Computed values

compound & space group & functional & result \\
\hline
PtAg$_5$ & Cmmm, #65 & r2SCAN meta-GGA & shortest Ag–Ag bond length 2.85 Å; Pt–Ag nearest-neighbor distance 2.86 Å \\
Dy$_2$Co$_{12}$P$_7$ & P-6, #174 & r2SCAN meta-GGA & Co–P nearest-neighbor distance 2.11 Å; Dy–P nearest-neighbor distance 2.81 Å \\
FrTl$_3$Br$_4$ & Cmmm, #65 & r2SCAN+rVV10 & Tl–Br nearest-neighbor distance 3.26 Å; Fr–Br nearest-neighbor distance 3.53 Å \\
Ba$_2$Ga$_5$Sn$_3$ & P-4m2, #115 & r2SCAN meta-GGA & shortest Ga–Ga bond length 2.73 Å; Ga–Sn nearest-neighbor distance 2.75 Å; shortest Sn–Sn bond length 2.89 Å; Ba–Ga nearest-neighbor distance 3.52 Å \\